Q: What does rev-vdW-DF2 give for CH3CH2CH2CH3 on Co(0001)?
A: The C-C bond length within the adsorbate is 1.52 Å.

Q: What does rev-vdW-DF2 give for CH3CH2CH2CH3 on Ru(0001)?
A: The C-C bond length within the adsorbate is 1.52 Å.

Task: estimate the rev-vdW-DF2 result for CH3CH(CH3)CH3 adsorbed on Hf/N-terminated HfN(100) (remark: the program warned about an electronic state).
Answer: C-C bond length within the adsorbate 1.53 Å

Task: estimate the rev-vdW-DF2 result for Al(C2H5)2Br* on γ-TiAl(110) with Al termination (remark: some starts fell apart, so it may be short-lived).
Answer: C-C bond length within the adsorbate 1.53 Å

Q: What does rev-vdW-DF2 give for Rh(Me-amd)(CO)2 adsorbed on Al/Rh-terminated RhAl(110) (Me-amd: N,N'-dimethylacetamidinate)?
A: The C-C bond length within the adsorbate is 1.50 Å, the Rh-N bond length within the adsorbate is 2.20 Å, the longest Rh-C bond length within the adsorbate is 2.10 Å and the longest C-O bond length within the adsorbate is 1.18 Å.

Q: What does rev-vdW-DF2 give for CH3CH2CH3 on Al-terminated Al3Ti(110)?
A: The C-C bond length within the adsorbate is 1.53 Å.

Task: estimate the rev-vdW-DF2 result for Al(N(CH3)2)(Me-amd) adsorbed on Al-terminated θ-CuAl2(001) (Me-amd: N,N'-dimethylacetamidinate).
Answer: C-C bond length within the adsorbate 1.53 Å

Task: estimate the rev-vdW-DF2 result for CH3CH(CH3)CH3 on Al/Ir-terminated IrAl(110).
Answer: C-C bond length within the adsorbate 1.52 Å and C-H bond length within the adsorbate 1.15 Å

Task: estimate the rev-vdW-DF2 result for Ni(tmeda)Cl adsorbed on Ni-terminated δ-Ni2Si(100) (axes b < a < c) (tmeda: tetramethylethylenediamine) (remark: some starts fell apart, so it may be short-lived).
Answer: C-C bond length within the adsorbate 1.52 Å and Ni-Cl bond length within the adsorbate 2.33 Å

Q: What does rev-vdW-DF2 give for CH3CH2CH3 on Si-terminated TaSi2(10-12)?
A: The C-C bond length within the adsorbate is 1.53 Å.

Q: What does rev-vdW-DF2 give for Zr(N(CH3)2)2Cp adsorbed on Si-terminated ZrSi2(021) (axes c < a < b)?
A: The C-C bond length within the adsorbate is 1.42 Å.

Task: estimate the rev-vdW-DF2 result for Al(Me-amd)(CH3) on the Al/Sc-terminated Al3Sc(111) surface (Me-amd: N,N'-dimethylacetamidinate).
Answer: C-C bond length within the adsorbate 1.49 Å